Simulation summary

Calculations on the Y(Al)-V(N) complex in w-AlN (charge +2, spin 1/2, about Cs symmetry, nucleus: Al with 4 N at 1.82 to 2.22 Å, 3.82 Å from the atom with the most spin) with hybrid DFT (HSE06) (remark: the isotropic part lacks core polarization) yield a smallest-magnitude principal component of A(²⁷Al) of -3.62 MHz, an intermediate-magnitude principal value of the ²⁷Al hyperfine tensor of -8.39 MHz and a largest-magnitude principal value of the ²⁷Al hyperfine tensor of -8.42 MHz. With transition-state theory on HSE06-D3(BJ)//r2SCAN+rVV10, we obtain for the reaction O-SiH2(NHtBu)* + NH2 → O-SiH(NHtBu)* + NH3 (hydrogen abstraction by a radical; following O-H* + SiH2(NHtBu)2 → O-SiH2(NHtBu)* + tBuNH2; the grafted Si is bonded to one O of the surface) on α-cristobalite SiO₂(101) slab with 4.9 single Si–OH groups per square nanometer of surface (in-plane supercell area of 1.63 nm²) (remark: not checked against measurements; depends by tenths of an eV on whether the radical is hydrogen-bonded; depends on whether the radical takes a hydrogen bond) a base-10 log of the elementary-step rate constant, in s⁻¹, from the adsorbed initial state at 300 °C of 10.0 and a base-10 log of the elementary-step rate constant, in s⁻¹, from the adsorbed initial state at 400 °C of 10.5. With rev-vdW-DF2, we obtain for Si₂Cl₆* → SiCl₂SiCl₃* + Cl*, Co/Si-terminated CoSi(100), 2.6 Me-amd nm⁻² precoverage (1.56 nm² cell, Me-amd: N,N'-dimethylacetamidinate) (remark: this method missed its lab check on clean surfaces' barriers; the saddle has no imaginary mode on a rigid slab) an ETS − EIS, with the adsorbed reactant as initial state of 0.13 eV and an apparent activation barrier, referenced to the gas-phase reactant of -1.21 eV. With hybrid DFT (HSE06), we obtain for Mg on C's site next to a vacancy of C in C in Fd-3m (net spin 1 μB at charge +1 and 0 μB at charge 0) (remark: the spin is unsure; may be a broken-symmetry spin state; from an extrapolated curve; such barriers missed their lab check, and real ones can be far lower) a classical hole trapping barrier from configuration-coordinate potential energy curves, defect charge 0 before capture of 0.14 eV. With rev-vdW-DF2, we obtain for the reaction Al(CH3CH(CH2)CH3)(N(CH3)2)* → Al(CH3CH(CH2)CH3)* + N(CH3)2* on Al-terminated D023-ZrAl3(110) (remark: this method missed its lab check) an ETS − EIS, with the adsorbed reactant as initial state of 0.74 eV. Calculations on the ALD surface step BH₃* + Cl* → BH₂* + HCl* on Mo(321) with 7.2 nm⁻² of preadsorbed Cl (in-plane cell area 1.11 nm²) with harmonic transition-state theory on rev-vdW-DF2 (remark: this method missed its lab check on clean surfaces' barriers; the layer rearranges into a higher form than its reference, and a lower one may exist) yield a base-10 logarithm of the per-site forward rate constant in s⁻¹ at 200 °C and unit coverages of -8.8, a base-10 logarithm of the per-site forward rate constant in s⁻¹ at 300 °C and unit coverages of -4.8, a base-10 logarithm of the per-site forward rate constant in s⁻¹ at 400 °C and unit coverages of -2.0 and a lg(k_rev/s⁻¹) at 300 °C, site-normalised, unit coverages of 6.6. With B3LYP-D4/C-PCM, we obtain for the first transition state in the aqueous cleavage of the Zr-O bond of Zr(OSiH3)2(OH)-OSiH3 (a cluster model of a silicate of Zr) by HF2⁻ (3 further explicit waters, etchant at 1 mol/L, a path on which the metal first binds the new group; at this point: Zr-F forms and Zr-O breaks) a d(Zr–O) for the bond to the leaving group of 2.001 Å, an imag. freq. (abs. value) of 114 cm⁻¹, a length of the partially formed Zr-F bond of 2.670 Å and an angle between the forming bond and the leaving-group bond of 73 deg. Calculations on Al(C₂H₅)₃* on Al/Ni-terminated NiAl(110) bearing 1.2 pre-adsorbed 1,4-diisopropyl-1,4-diazabutadiene (iPr-dad) molecules per nm² (1.64 nm² cell, iPr-dad: 1,4-diisopropyl-1,4-diazabutadiene) with rev-vdW-DF2 yield a smallest bond length between Al of the adsorbate and Ni of the surface of 2.54 Å, a d_min(Al_ads-Al_surf) of 2.71 Å, a smallest bond length between C of the adsorbate and Al of the surface of 2.31 Å, a max. Al-C bond length (adsorbate) of 2.19 Å and an adsorbate C–C bond length of 1.53 Å. Calculations on the Laᵢ defect in zinc-blende ZnS in F4̄3m, No. 216 (most stable configuration on the diffusion path) with DFT (r2SCAN) (remark: not checked against measurements) yield a defect relaxation volume in charge state +3 at EF = E_VBM of 46.8 Å^3 and a ΔV_rel (q = +3, EF = EC) of 74.9 Å^3. With HSE06 on r2SCAN geometries, we obtain for bulk BAs (F-43m) in which Si substitutes for 3.12% of the As (N_Si = 1.1×10²¹ cm⁻³) (neutral dopants arranged periodically, fixed undoped r2SCAN cell, without spin-orbit interaction) (remark: this method missed its lab check) a calculated shift in band-gap energy when the undoped host is given as many holes, balanced by a uniform negative background charge of -0.014 eV, a m*_opt (undoped host + jellium, same hole concentration) of 0.350 m_e and an unscreened plasmon energy of the undoped host at matched hole density in a homogeneous neutralizing background of 2.12 eV. With HSE06 on r2SCAN+rVV10 geometries, we obtain for wurtzite Al₀.₇₅Sc₀.₂₅N with 4.17% of the anions replaced by P (fully relaxed, one Al₃₆Sc₁₂P₂N₄₆ SQS, uniform switching through the layered hexagonal (P6_3/mmc) structure) a calculated band-gap energy (at the transition state) of 2.52 eV. Calculations on an O atom (bonded to 2 In and 1 Ga; 3.09 Å from the defect) at interstitial H (charge +1; as a hydroxyl; nearest metals Ga at 2.7 Å, In at 2.7 Å, In at 2.8 Å, In at 2.9 Å and In at 3.0 Å) in amorphous phase of In-Ga-Zn-O with 4:1:1 cation stoichiometry with DFT (r2SCAN) (remark: not checked against measurements; a learned potential made the glass; includes a lasting rearrangement of the glass; without the cell's charged background, about 0.2 eV higher per unit of positive charge; with the core hole its sign may differ) yield an O 1s binding energy shift without final-state effects, relative to the O average in the defect-free film of 0.24 eV and an initial-state oxygen 1s core-electron binding energy minus that of the same atom without the defect of -0.08 eV. Calculations on HNMe2 adsorbed on β-Si3N4(0001) with 6.0 Cl and 6.0 NH per nm² (molecularly adsorbed at 0.67 per nm²) with r2SCAN+rVV10 (remark: not checked against measurements) yield an E_ads (negative for stable adsorption) of -0.30 eV. With DFT (r2SCAN), we obtain for interstitial O near the interface of amorphous Al2O3 on amorphous SiO2 (0.1 Å into the amorphous SiO2 from interface 2, bonded to 1 Al + 1 O at charge +1, bonded to 3 Al at charge -2) (remark: one site in one model; a metastable level in HSE06; the same calculation in HSE06 missed its lab check) a thermodynamic transition level ε(0/-1) relative to the valence band maximum of amorphous Al₂O₃ of 0.75 eV and a thermodynamic transition level ε(-1/-2) relative to the valence band maximum of amorphous Al₂O₃ of 0.60 eV. With HSE06-D3(BJ)//r2SCAN+rVV10, we obtain for the reaction O-H* + Si3H8 → O-SiH2(SiH3)* + SiH4 (first ligand exchange) on hydroxylated monoclinic HfO2(-111), with 2.3 terminal OH and 2.3 bridging OH per nm² (1.31 nm² cell) (remark: r2SCAN+rVV10 missed its lab check on barriers) an E(TS) − E(adsorbed reactants) of 0.87 eV, a transition-state energy relative to the separated reactants of -0.18 eV, a reverse activation energy relative to the adsorbed products of 1.77 eV and an overall Ea (max. rise from any state to a later state, incl. desorption) of 0.87 eV. Calculations on O interstitial near the amorphous La₂O₃/amorphous SiO₂ interface (4.4 Å into the amorphous La2O3 from interface 1, bonded to 2 La + 1 Si at charge +2, bonded to 2 La + 1 Si at charge -2, Fermi level at the VBM of amorphous La2O3, against O2 molecules) with hybrid DFT (HSE06) (remark: one site in one model; the defect moves or rebonds away from this site; not checked against measurements) yield a ΔHf (q = 0) of -0.24 eV. Calculations on the Al(Sc)-F(O) complex in bixbyite Sc₂O₃ (charge state +1, at the Sc site with 6 O neighbors at 2.12 Å) with DFT (r2SCAN) yield a Bader charge of one O atom 3.3 Å from the defect center of -1.39 e, an avg. Bader charge (2 O sites, 3.5 Å from defect center) of -1.38 e, an avg. Bader charge (2 Sc sites, 4.0 Å from defect center) of 2.07 e, a Bader charge of one O atom 4.1 Å from the defect center of -1.37 e, a Bader charge of one O atom 4.6 Å from the defect center of -1.37 e and a Bader charge of one O atom 4.9 Å from the defect center of -1.37 e. With PBE0-D3(BJ)/SMD//B3LYP-D4, we obtain for Hf-N scission by HCl at an oxidized Hf nitride surface (aqueous, cluster model HfF₃-NHHf(OH)₃) (3 additional explicit water molecules, 1 M preassociated etchant, incoming ligand binds to the metal first) (remark: this method missed its lab check; includes the metal's uptake of water; the metal may hold too few waters; forms with a further bridge, which can be much lower, were left out) a G(reactant complex) − G(separated reactants) at 25 °C of -174.8 kJ/mol, a Gibbs energy of activation Δ‡G for TS1 measured from the isolated reactants (formation of the Hf-Cl bond, 25 °C) of -139.1 kJ/mol, a Gibbs free energy of the intermediate (bond intact, new non-water ligand on the metal) relative to the separated reactants at 25 °C of -189.5 kJ/mol, a Gibbs free energy change ΔG on going from the separated reactants to the second TS (Hf–N scission) at 25 °C of -128.9 kJ/mol and a G_rel of the product complex (25 °C, reference: infinitely separated reactants) of -237.7 kJ/mol. Calculations on C–H bond cleavage in adsorbed cyclopentadiene to give adsorbed Cp and H on Si/Ti-terminated Ti₅Si₃(0001) with r2SCAN+rVV10//rev-vdW-DF2 (remark: not checked against measurements; run without spin, with rev-vdW-DF2's change with spin added; the program warned about an electronic state) yield a reaction energy for separately adsorbed reactants and products of -1.42 eV. With r2SCAN with a full core hole, we obtain for an O atom (of a hydroxyl; neighbours In at 2.12 Å (which has 5 O), In at 2.19 Å (6 O); H at 0.988 Å; 0.99 Å from the defect) at interstitial H (charge +1; as a hydroxyl; nearest metals In at 2.5 Å, In at 2.6 Å, In at 2.7 Å, In at 2.8 Å and In at 3.0 Å) in amorphous In₂O₃ (a-In₂O₃) (convolved with a 1 eV broadening function, energies calibrated on the observed peak of ZnO) (remark: not checked against measurements; a learned potential made the glass) an O K-edge absorption cross section at the 1st of 3 peaks of 0.70 Mb, an O K-edge absorption cross section at the 2nd of 3 peaks of 1.07 Mb and an O K-edge XANES peak cross-section (peak 3 of 3) of 0.93 Mb. Calculations on Ir diffusion by exchange with a vacancy in PtAl₂ in Fm3̄m, No. 225 (occupying the Al lattice site, associated with a missing Al atom) with PBEsol on r2SCAN geometries (remark: not checked against measurements; activation energies built on it missed their lab check) yield an activation energy for migration in three dimensions of 2.18 eV and a maximum saddle-point energy of the dopant-moving jumps, with the lowest dopant–vacancy pair as zero of 2.18 eV. Calculations on the N(O)-V(Y) complex in cubic Y₂O₃ (S = 1/2 center of charge +1 and roughly C1 symmetry, on the Y site coordinated by 6 O at 2.28 Å on average) with DD-PBE0 on HSE06 geometries yield a total nitrogen spin population of 0.66 electrons, a total oxygen spin population of 0.32 electrons and a total yttrium spin population of 0.02 electrons. Calculations on O-deficient orthorhombic Pca2_1 Hf₀.₅Zr₀.₅O₂ with uncompensated vacancies on 3.12% of the O sites (ε = +2% (biaxial), (111) film, Hf₁₆Zr₁₆O₆₂ SQS supercell, uniform P reversal, spacer and polar layers trading places) with DFT-PBEsol (remark: the same calculation in r2SCAN+rVV10 missed its lab check; another path to the same state is lower; real films switch at far lower fields) yield an intrinsic coercive field from the maximum slope of the switching path, forward of 15.0 MV/cm and a backward-switching intrinsic Ec, from the steepest gradient of the energy–polarization path of 11.7 MV/cm. With DD-PBE0 on HSE06 geometries, we obtain for the Auᵢ defect in wurtzite GaN in P6₃mc, No. 186 (charge +2, spin 1/2, about Cs symmetry, nucleus: Ga with 4 N at 1.89 to 1.93 Å, 1.89 Å from the atom with the most spin, mean of 2 alike) (remark: the isotropic part lacks core polarization) a Fermi contact term for ⁶⁹Ga of -74.0 MHz and a dipolar hyperfine coupling T(⁶⁹Ga) (A∥ = A_iso + 2T) of 0.96 MHz.